Simulation summary

formula & space group & system & functional & migration barrier in all three directions [eV] \\
\hline
hexagonal ZrO & P-62m & O migration by the interstitial mechanism, path: the easiest that leads in all three directions & r²SCAN on a learned potential's paths & 3.40 \\